{"compound": "tetragonal CsN3", "space_group": "I4/mcm", "method": "r2SCAN meta-GGA", "remark": "without LO-TO splitting", "highest optical phonon frequency at Γ [1/cm]": 2089, "measured": "highest zone-centre phonon 2022 cm⁻¹ (azide antisymmetric stretch (nu3), infrared active)"}
{"compound": "chalcopyrite silver aluminum diselenide", "method": "r2SCAN+rVV10", "heat of formation [eV per atom]": -0.71}